formula	symmetry	functional	remark	highest zone-center phonon frequency [cm⁻¹]
Rb2PbCl6	P-3m1, #164	HSE	without LO-TO splitting	280